Within transition-state theory on rev-vdW-DF2//r²SCAN+rVV10, the reaction Mo(cht)(CO)3 → Mo(cht)(CO)2* + CO (Mo(cht)(CO)3 = tricarbonyl(cycloheptatriene)molybdenum) on a-HfO2 with an OH site density of 6.7 sites/nm² (1.19 nm² cell, gas at 10 Pa) (remark: not checked against measurements; one patch of a glass that a learned potential made) is found to have an Arrhenius activation energy for desorption of the gaseous product at 250 °C of 0.12 eV and a log10(k_des/s⁻¹) of the gaseous product at 250 °C of 12.8.
The reaction O-H* + Ni(dmap)2 → O-Ni(dmap)* + Hdmap (Ni(dmap)2 = bis(1-dimethylamino-2-propoxo)nickel) on methylated amorphous SiO2 with 2.8 × 10¹⁴ Si-CH3/cm² and 1.4 × 10¹⁴ OH/cm² (SiOCH model) (1.45 nm² cell, gas at 10 Pa) was studied in transition-state theory on HSE06-D3(BJ)//r²SCAN+rVV10 (remark: r2SCAN+rVV10 missed its lab check on sticking probabilities; a lower path may exist; a spin crossing wasn't calculated; one patch of a glass that a learned potential made; the slab may have a lower form), where its log10 of the net turnover frequency in s⁻¹ at 150 °C, neglecting competing reactions equals 4.2, its log10 of the net turnover frequency in s⁻¹ at 250 °C, neglecting competing reactions equals 4.2, its log10 of the net turnover frequency in s⁻¹ at 350 °C, neglecting competing reactions equals 4.1 and its log10 of the net turnover frequency in s⁻¹ at 450 °C, neglecting competing reactions equals 4.1.
Within r²SCAN+rVV10, tris(acetylacetonato)iridium adsorbed on TiN(100) (clean surface) (1.78 nm² cell) (remark: the adsorbed molecule has a nearly broken bond) is found to have a shortest distance from the molecule's O to the surface's Ti of 2.00 Å, a shortest distance from the molecule's Ir to the surface's N of 2.13 Å, a shortest distance from the molecule's C to the surface's Ti of 2.42 Å, a relative lengthening of the molecule's most elongated Ir-O bond upon adsorption of 137 % and a net Bader charge of the adsorbed molecule of -1.69 e.
The reaction O-H* + MoO2Cl2 → O-MoO2Cl* + HCl at a full inhibitor layer of acetic acid (bound by AcOH + OH* → C2H3O2* + H2O; 4.1 per nm²), less one molecule per cell, on amorphous MoO3 with 4.1 × 10¹⁴ OH/cm² (model of Mo native oxide) (1.46 nm² cell, gas at 10 Pa) was studied in transition-state theory on optB88-vdW//r²SCAN+rVV10 (remark: not checked against measurements; a structure isn't fully relaxed; from a constrained structure, not a true saddle; one patch of a glass that a learned potential made; the reference layer relaxed to a lower form; with estimated vibrations), where its Arrhenius activation energy referenced to the adsorbed state at 400 °C equals 0.39 eV, its base-10 logarithm of the unimolecular rate constant from the adsorbed state in s⁻¹ at 400 °C equals 10.3 and its log10 of the reaction probability at 400 °C equals -3.0.